Simulation summary

transition-state theory on r2SCAN+rVV10 run on OH-terminated α-cristobalite SiO2(101) (single silanols, 4.9 OH/nm²), reaction O-[C3H9Si]* + Ru(EtCp)2 → O-Ru(EtCp)* + [C3H9Si]EtCp (Ru(EtCp)2 = bis(ethylcyclopentadienyl)ruthenium) at a full inhibitor layer of (dimethylamino)trimethylsilane (bound by SiMe3(NMe2) + H* → SiC3H9* + C2H7N; 2.5 per nm²), 1.63 nm² cell, gas at 10 Pa (remark: not checked against measurements; from a constrained structure, not a true saddle; the final products' energy is unknown; with estimated vibrations) finished: base-10 logarithm of the per-site net rate in s⁻¹ at 150 °C, assuming no competing reactions = -58.1, base-10 logarithm of the per-site net rate in s⁻¹ at 250 °C, assuming no competing reactions = -47.6, base-10 logarithm of the per-site net rate in s⁻¹ at 350 °C, assuming no competing reactions = -40.5
transition-state theory on rev-vdW-DF2//r2SCAN+rVV10 run on bare Ru(0001) surface, reaction Hf(NMe2)4 → Hf(NMe2)3* + NMe2* (Hf(NMe2)4 = tetrakis(dimethylamido)hafnium) at a full inhibitor layer of pivalic acid (bound by tBuCOOH → C5H9O2* + ½ H2; 3.8 per nm²), 1.57 nm² cell, gas at 10 Pa (remark: not checked against measurements; from a constrained structure, not a true saddle; the final products' energy is unknown; with estimated vibrations) finished: base-10 logarithm of the per-site net rate in s⁻¹ at 150 °C, assuming no competing reactions = -66.0, base-10 logarithm of the per-site net rate in s⁻¹ at 250 °C, assuming no competing reactions = -54.7, base-10 logarithm of the per-site net rate in s⁻¹ at 350 °C, assuming no competing reactions = -47.0
transition-state theory on r2SCAN+rVV10 run on amorphous Si3N4, surface groups: 4.3 NH2/nm² + 4.3 NH/nm², reaction N-H* + HfCp(NMe2)3 → N-Hf(C5H5)(NMe2)2* + HNMe2 (HfCp(NMe2)3 = (cyclopentadienyl)tris(dimethylamido)hafnium) at a full inhibitor layer of 2,2,6,6-tetramethyl-3,5-heptanedione (enol) (bound by Hthd + NH2* → C11H19O2* + NH3; 1.7 per nm²), less one molecule per cell,, 1.16 nm² cell, gas at 10 Pa (remark: not checked against measurements; its edge-sharing tetrahedra may be unusually reactive; one patch of a glass that a learned potential made; the reference layer relaxed to a lower form; the slab has a lower form; with estimated vibrations) finished: base-10 logarithm of the per-site net rate in s⁻¹ at 150 °C, assuming no competing reactions = -5.9, base-10 logarithm of the per-site net rate in s⁻¹ at 250 °C, assuming no competing reactions = -5.7, base-10 logarithm of the per-site net rate in s⁻¹ at 350 °C, assuming no competing reactions = -5.5
transition-state theory on r2SCAN+rVV10 run on non-crystalline Al2O3 with 7.2 surface OH groups per square nanometer, reaction O-H* + MoCl5 → O-MoCl4* + HCl at a full inhibitor layer of acetic acid (bound by AcOH + OH* → C2H3O2* + H2O; 5.4 per nm²), 1.11 nm² cell, gas at 10 Pa (remark: not checked against measurements; a higher saddle may lie on the way; a product has no bond to the surface, and might desorb; a surface atom is drawn up, over an unknown barrier; an unconfirmed saddle; one patch of a glass that a learned potential made; other bonds change too; the reference layer relaxed to a lower form; the slab has a lower form; with estimated vibrations) finished: base-10 logarithm of the per-site net rate in s⁻¹ at 250 °C, assuming no competing reactions = -18.6, base-10 logarithm of the per-site net rate in s⁻¹ at 400 °C, assuming no competing reactions = -15.0, base-10 logarithm of the per-site net rate in s⁻¹ at 550 °C, assuming no competing reactions = -12.7
transition-state theory on r2SCAN+rVV10 run on bare TiN(100), reaction [C2H3O2]* + Ru(EtCp)2 → EtCp* + [C2H3O2]Ru(EtCp)* (Ru(EtCp)2 = bis(ethylcyclopentadienyl)ruthenium) at a full inhibitor layer of acetic acid (bound by AcOH → C2H3O2* + ½ H2; 5.6 per nm²), 1.78 nm² cell, gas at 10 Pa (remark: not checked against measurements; from a constrained structure, not a true saddle; the final products' energy is unknown; with estimated vibrations) finished: base-10 logarithm of the per-site net rate in s⁻¹ at 150 °C, assuming no competing reactions = -52.4, base-10 logarithm of the per-site net rate in s⁻¹ at 250 °C, assuming no competing reactions = -42.6, base-10 logarithm of the per-site net rate in s⁻¹ at 350 °C, assuming no competing reactions = -35.8
transition-state theory on rev-vdW-DF2//r2SCAN+rVV10 run on bare Cu(111) surface, reaction Ru(EtCp)2 → C14H17Ru* + H* (by C-H scission; Ru(EtCp)2 = bis(ethylcyclopentadienyl)ruthenium) at a full inhibitor layer of methanethiol (bound by MeSH → CH3S* + ½ H2; 6.1 per nm²), less one molecule per cell,, 1.48 nm² cell, gas at 10 Pa (remark: not checked against measurements; an unconfirmed saddle; assumes that the H is carried off; the inhibitors move aside, over an unknown barrier; with estimated vibrations) finished: base-10 logarithm of the per-site net rate in s⁻¹ at 150 °C, assuming no competing reactions = -13.7, base-10 logarithm of the per-site net rate in s⁻¹ at 250 °C, assuming no competing reactions = -11.2, base-10 logarithm of the per-site net rate in s⁻¹ at 350 °C, assuming no competing reactions = -9.5
transition-state theory on optB88-vdW//r2SCAN+rVV10 run on bare W(110) surface, reaction MoCp2H2 → MoH(C5H5)2* + H* (MoCp2H2 = bis(cyclopentadienyl)dihydridomolybdenum) at a full inhibitor layer of acetylacetone (enol) (bound by Hacac → C5H7O2* + ½ H2; 2.7 per nm²), less one molecule per cell,, 1.48 nm² cell, gas at 10 Pa (remark: not checked against measurements; an unconfirmed saddle; assumes that the H is carried off; with estimated vibrations) finished: base-10 logarithm of the per-site net rate in s⁻¹ at 150 °C, assuming no competing reactions = 4.2, base-10 logarithm of the per-site net rate in s⁻¹ at 250 °C, assuming no competing reactions = 4.2, base-10 logarithm of the per-site net rate in s⁻¹ at 350 °C, assuming no competing reactions = 4.1
transition-state theory on HSE06-D3(BJ)//r2SCAN+rVV10 run on non-crystalline TiO2 with 4.1 surface OH groups per square nanometer, reaction O-H* + Ru(EtCp)2 → O-Ru(EtCp)* + EtCpH (Ru(EtCp)2 = bis(ethylcyclopentadienyl)ruthenium) at a full inhibitor layer of butanethiol (bound by BuSH + OH* → C4H9S* + H2O; 2.7 per nm²), less one molecule per cell,, 1.46 nm² cell, gas at 10 Pa (remark: not checked against measurements; one patch of a glass that a learned potential made; with estimated vibrations) finished: base-10 logarithm of the per-site net rate in s⁻¹ at 150 °C, assuming no competing reactions = -19.1, base-10 logarithm of the per-site net rate in s⁻¹ at 250 °C, assuming no competing reactions = -15.7, base-10 logarithm of the per-site net rate in s⁻¹ at 350 °C, assuming no competing reactions = -13.5
transition-state theory on ωB97M-V//r2SCAN+rVV10 run on amorphous HfO2 with 6.7 OH per nm², reaction O-[C3H9Si]* + Hf(OtBu)4 → O-Hf(OtBu)3* + [C3H9Si]OtBu (Hf(OtBu)4 = tetrakis(tert-butoxo)hafnium) at a full inhibitor layer of (dimethylamino)trimethylsilane (bound by SiMe3(NMe2) + H* → SiC3H9* + C2H7N; 2.5 per nm²), less one molecule per cell,, 1.19 nm² cell, gas at 10 Pa (remark: not checked against measurements; an unconfirmed saddle; crowded by its periodic images; one patch of a glass that a learned potential made; the separated products may be too high; with estimated vibrations) finished: base-10 logarithm of the per-site net rate in s⁻¹ at 150 °C, assuming no competing reactions = -13.7, base-10 logarithm of the per-site net rate in s⁻¹ at 250 °C, assuming no competing reactions = -12.6, base-10 logarithm of the per-site net rate in s⁻¹ at 350 °C, assuming no competing reactions = -11.9
transition-state theory on optB88-vdW//r2SCAN+rVV10 run on hydroxylated monoclinic ZrO2(-111) facet bearing 4.5 bridging OH groups per square nanometer, reaction Ru(tmm)(CO)3 → Ru(tmm)(CO)2* + CO (Ru(tmm)(CO)3 = tricarbonyl(trimethylenemethane)ruthenium) at a full inhibitor layer of aniline (bound by aniline + OH* → C6H6N* + H2O; 2.3 per nm²), less one molecule per cell,, 1.33 nm² cell, gas at 10 Pa (remark: not checked against measurements; an unconfirmed saddle; with estimated vibrations) finished: base-10 logarithm of the per-site net rate in s⁻¹ at 150 °C, assuming no competing reactions = -8.9, base-10 logarithm of the per-site net rate in s⁻¹ at 250 °C, assuming no competing reactions = -7.0, base-10 logarithm of the per-site net rate in s⁻¹ at 350 °C, assuming no competing reactions = -5.8
transition-state theory on optB88-vdW//r2SCAN+rVV10 run on H/Co(0001) (θ = 1 ML, fcc hollows), reaction SiMe3(NMe2) → C5H14NSi* + H* (by C-H scission; SiMe3(NMe2) = (dimethylamino)trimethylsilane), 0.84 nm² cell, gas at 10 Pa (remark: r2SCAN+rVV10 missed its lab check on sticking probabilities; another reaction may be faster; assumes that the H is carried off; its electronic state is in doubt) finished: base-10 logarithm of the per-site net rate in s⁻¹ at 150 °C, assuming no competing reactions = -14.3, base-10 logarithm of the per-site net rate in s⁻¹ at 250 °C, assuming no competing reactions = -11.5, base-10 logarithm of the per-site net rate in s⁻¹ at 350 °C, assuming no competing reactions = -9.7, base-10 logarithm of the per-site net rate in s⁻¹ at 450 °C, assuming no competing reactions = -8.3
transition-state theory on optB88-vdW//r2SCAN+rVV10 run on amorphous WO3 with 4.1 OH per nm² (a model of tungsten's native oxide), reaction O-H* + Mo(C6H6)2 → O-Mo(C6H6)(C6H6·H)*, 1.46 nm² cell, gas at 10 Pa (remark: r2SCAN+rVV10 missed its lab check on sticking probabilities; a lower path may exist; a spin crossing wasn't calculated; a structure isn't fully relaxed; an electron probably moves on adsorption; may be too low, as electrons probably enter the slab's coarsely sampled conduction band; one patch of a glass that a learned potential made; the adsorbed molecule is an ion; the path was followed in a higher electronic state; the product can fall back, so it assumes a further step that takes 1 s; with estimated vibrations) finished: base-10 logarithm of the per-site net rate in s⁻¹ at 150 °C, assuming no competing reactions = -3.6, base-10 logarithm of the per-site net rate in s⁻¹ at 250 °C, assuming no competing reactions = -3.0, base-10 logarithm of the per-site net rate in s⁻¹ at 350 °C, assuming no competing reactions = -3.6, base-10 logarithm of the per-site net rate in s⁻¹ at 450 °C, assuming no competing reactions = -4.9
transition-state theory on rev-vdW-DF2//r2SCAN+rVV10 run on OH-covered Cu2O(100) (5.6 bridging OH per nm²), a model for native Cu oxide, reaction Ru(tmm)(CO)3 → Ru(tmm)(CO)2* + CO (Ru(tmm)(CO)3 = tricarbonyl(trimethylenemethane)ruthenium) at a full inhibitor layer of acetic acid (bound by AcOH + OH* → C2H3O2* + H2O; 5.6 per nm²), 1.43 nm² cell, gas at 10 Pa (remark: not checked against measurements; a surface atom is drawn up, over an unknown barrier; from a constrained structure, not a true saddle; its electronic state is in doubt; the final products' energy is unknown; with estimated vibrations) finished: base-10 logarithm of the per-site net rate in s⁻¹ at 150 °C, assuming no competing reactions = -49.6, base-10 logarithm of the per-site net rate in s⁻¹ at 250 °C, assuming no competing reactions = -40.3, base-10 logarithm of the per-site net rate in s⁻¹ at 350 °C, assuming no competing reactions = -34.1